Simulation summary

Calculations on thermal ALD of NbSi₂ on Si-terminated NbSi₂(101̄2) using NbBr₅ and then SiH₃N(CH₃)₂ (doses: 10 Pa for 2 s then 100 Pa for 10 s, with 5 s purges) with a mean-field microkinetic model on optB88-vdW//rev-vdW-DF2 (worse than guessing on published processes) (remark: this model missed its lab check; some by-products' volatility is assumed; saturation is unsure, as dense layers rebuild the surface; no growth of NbSi2, with solid Si3N4 favoured; that may be false, as this functional puts deposition too far uphill; the outcome rests on a by-product's vapour pressure, which is very unsure) yield a net Nb atom uptake per ALD cycle at 100 °C of 0.00 atoms/nm² and a net Si atom uptake per ALD cycle at 100 °C of 0.00 atoms/nm².